DFT results

When GB diffusion of Pt in the Σ5 (210)[001] symmetric tilt GB of fcc Ir is calculated with DFT-PBEsol (remark: the same calculation in r2SCAN missed its lab check), the activation energy for diffusion along [001] (including any defect formation energy) is 3.19 eV, the activation energy for diffusion along [1-20] (including any defect formation energy) is 3.36 eV, the activation energy difference relative to bulk diffusion, along the easiest direction is -1.34 eV and the activation enthalpy of s·δ·Dgb relative to volume diffusion, lowest-energy direction is -1.82 eV.